1. Ba3Ni2O9Ta [Cm, No. 8]: r²SCAN+U V/N 13.8 A^3/atom
2. Li5O30Te7V3 [P1, No. 1]: DFT-r2SCAN (remark: the magnetic order is undecided) magnetic moment 0.00 Bohr magnetons per atom
3. AsCCrTa2 [Cmcm, No. 63]: DFT-r2SCAN V/N 13.9 A^3/atom
4. AlF6MnRb [Imma, No. 74]: r²SCAN+U enthalpy of formation -3.44 eV per atom
5. ClHO3Si2 [P3, No. 143]: optB86b-vdW V/N 18.2 A^3/atom
6. Mg7Ni3O9 [P2/m, No. 10]: DFT-r2SCAN largest local moment 1.44 μ_B, net magnetization 0.00 T, spin polarization ratio at the Fermi energy (absolute value) 0.0 %, energy of the lowest non-ferromagnetic order relative to the ferromagnetic state -62 meV per magnetic atom
7. Cr2Li3O5 [P-1, No. 2]: r²SCAN+U enthalpy of formation -2.29 eV per atom
8. KCrF6 [R-3]: r²SCAN+U V/N 13.8 A^3/atom
9. Co2Mn2OS3 [C2, No. 5]: DFT-r2SCAN largest local moment 3.76 μ_B, net magnetization 0.34 T, energy of the lowest non-ferromagnetic order relative to the ferromagnetic state -260.1 meV per magnetic atom
10. I10PbTl6 [P-31c, No. 163]: r²SCAN+rVV10 V/N 37.8 A^3/atom
11. CN2Zn [P63/mmc, No. 194]: DFT-r2SCAN enthalpy of formation -0.09 eV per atom
12. Cr5Fe3S12 [P1, No. 1]: DFT-r2SCAN enthalpy of formation -0.83 eV per atom